formula & symmetry & system & theory & Seebeck coefficient at 900 K and a carrier concentration of 1e+18 cm⁻³ [μV K⁻¹] & Seebeck coefficient at 900 K and a carrier concentration of 1e+19 cm⁻³ [μV K⁻¹] & Seebeck coefficient at 900 K and a carrier concentration of 1e+20 cm⁻³ [μV K⁻¹] & Seebeck coefficient at 900 K and a carrier concentration of 1e+21 cm⁻³ [μV K⁻¹] \\
\hline
scheelite-type lead molybdenum oxide & - & hole carriers & r²SCAN+SOC & 796 & 597 & 399 & 200 \\
BaSi4O9 & P-6c2 & electrons & HSE06+SOC & -583 & -386 & -200 & -84 \\